Calculations on tetragonal P3Pd7ScSr2 in I-4m2, tetragonal with r²SCAN yield a resistivity times mean free path along worst axis of 137 ×10⁻¹⁶ Ω m².
Calculations on monoclinic Mg2N3Ta in C2/c, monoclinic with r²SCAN yield a bulk modulus of 159 GPa.
With r²SCAN, we obtain for hexagonal FeIn3Y8 in P6_3mc, hexagonal a volume of 27.8 Å³/atom.
With r²SCAN, we obtain for rhombohedral CSc8Se3Te3 in R-3m, rhombohedral a colour CIELAB (L*) of 60, a colour CIELAB (a*) of 10, a colour CIELAB (b*) of 8 and a colour CIELAB (C*) of 13.